Calculated properties

MgGeZn2O4 (Pmm2), on the lattice of MgSnZn2O4
functional: rVV10+SOC
calculated band gap: 1.5 eV

CaPdGaGe (R3m, No. 160)
functional: GGA-PBEsol
elastic constant C13: 43.58 GPa
elastic constant C33: 79.55 GPa
elastic constant C44: 28.75 GPa
Drude plasma energy (mean over directions): 4.939 eV
Drude plasma energy (in the basal plane): 5.320 eV
Drude plasma energy (along c): 4.071 eV

ordered Cd₀.₂₅Hg₀.₂₅Zn₀.₅Te (Cm, No. 8), uniaxial strain ε = +1% along [100]
functional: HSE
calculated smallest direct gap: 1.198 eV
energy relative to the unstrained cell: 0.616 meV/atom
uniaxial stress, positive in tension: 0.618 GPa

LaCu₂Al₃ (P6/mmm, No. 191)
functional: HSE
formation energy: -0.5 eV per atom

InAl3P2As2 (R3m), +1% biaxial strain in the (0001) plane
functional: GGA-PBEsol
static dielectric constant: 12

fluorite-type PtIn₂, ε_biax = +2.4% in the (111) plane, all other strains zero
functional: HSE
density of states within about 0.2 eV of the Fermi level: 0.346 states/eV per atom
mean Fermi velocity: 12.69 10⁵ m/s
energy relative to the unstrained cell: 17.65 meV/atom
mean in-plane stress, positive in tension: 5.123 GPa

ordered In₀.₂₅Al₀.₅Ga₀.₂₅As₀.₅Sb₀.₅ (Pm, No. 6), +1.5% (010) biaxial strain
functional: GGA-PBEsol
energy relative to the unstrained cell: 4.093 meV/atom
mean in-plane stress, positive in tension: 1.601 GPa

ThSe₂Cl₂ (C2/m, No. 12), +3% (001) biaxial strain
functional: HSE06+D3(BJ)
lowest optical phonon at the zone centre (negative if imaginary): 34.58 cm⁻¹

YCd₂SbO₆ (R3, No. 146)
functional: GGA-PBEsol
lowest optical phonon at the zone centre (negative if imaginary): 86.57 cm⁻¹
mean electronic relative permittivity: 4.667
long-wavelength refractive index (mean over directions): 2.160
birefringence (extraordinary less ordinary index): -0.057

In₄BP₅ (R3m, No. 160)
functional: PET-OMat-S (machine-learned potential)
lowest optical phonon at the zone centre (negative if imaginary): 40.73 cm⁻¹

Ag₂CaSnS₄ (I4̄2m, No. 121)
functional: SevenNet-0+D3(BJ) (machine-learned potential)
remark: doubtful: it relaxed to a cell whose proportions differ from the given one's by over 8%
shear modulus (Hill average): 6.08 GPa
Young's modulus (Hill average): 17.38 GPa
elastic constant C11: 77.23 GPa
elastic constant C12: 59.83 GPa
elastic constant C13: 44.58 GPa
elastic constant C33: 34.64 GPa

Pb4STe3 (R-3m)
functional: HISS+SOC
calculated smallest direct gap: 0.267 eV